Simulation summary

At the DFT (r2SCAN) level, Gd3NiSb3 (Imm2) shows a cell volume per atom of 27 Å³/atom.

According to Boltzmann equation in r2SCAN, Na₂AuP (C2/c) has a Wigner coherence term as a fraction of the total lattice thermal conductivity at 300 K (r2SCAN, Boltzmann transport) of 7.00 %, a ratio of maximum to minimum directional lattice thermal conductivity at 300 K from the Boltzmann transport equation with the r2SCAN functional of 2.00, a smallest eigenvalue of the κ_L tensor at 300 K (r2SCAN-BTE) of 1.34 W m-1 K-1, a mean ratio of phonon line width to phonon frequency at 300 K (DFT-BTE, r2SCAN) of 4.10 % and a Tr(κ_L)/3 at 300 K from DFT (r2SCAN) and the Boltzmann transport equation of 1.90 W m-1 K-1.